Crystal; Symmetry; Case; Theory; Result
FrMnF3; P6_3/mmc; -; r2SCAN+U; "theoretical density 5.55 g/cm^3; decomposition energy (negative if stable) 37 meV atom⁻¹"
Ag4Ni3MnO8; R-3m; -; r2SCAN; "theoretical density 7.13 g/cm^3; cohesive energy 4.21 eV per atom; DOS(EF) 0.307 per eV per atom"
CsAgCl2; I-4m2; -; r2SCAN; "theoretical density 4.20 g/cm^3; decomposition energy (negative if stable) 30 meV atom⁻¹"
Ag2MnTe2; Ibam; -; r2SCAN+rVV10; "theoretical density 7.49 g/cm^3; decomposition energy (negative if stable) 36 meV atom⁻¹; cohesive energy 3.20 eV per atom; DOS(EF) 0.07 per eV per atom"
Y2SnI2; P-3m1; spin-restricted; r2SCAN; "theoretical density 4.97 g/cm^3; cohesive energy 4.12 eV per atom"
CsMoBr3; C2/c; -; r2SCAN+U+rVV10; "theoretical density 4.58 g/cm^3; decomposition energy (negative if stable) 108 meV atom⁻¹"
K2P4O11; P1; -; r2SCAN; "theoretical density 2.29 g/cm^3; cohesive energy 5.03 eV per atom"
W7Os3B2C6; P-6m2; -; r2SCAN; "theoretical density 16.49 g/cm^3; decomposition energy (negative if stable) 10 meV atom⁻¹; cohesive energy 7.86 eV per atom; DOS(EF) 0.22 per eV per atom"